When a Fe interstitial (Fe_i) in alpha-Ge (at the measured lattice, charge +1, spin 3/2, about C3v symmetry, nucleus: Ge with 4 Ge at 2.45 to 2.52 Å and 1 Fe at 2.52 Å, 2.52 Å from the atom with the most spin, mean of 3 alike) is calculated with DD-PBE0 on HSE06 geometries (remark: the isotropic part lacks core polarization), the a_iso(⁷³Ge) is -0.23 MHz and the ⁷³Ge axial hyperfine parameter b (defined by A∥ = a + 2b) is 0.59 MHz.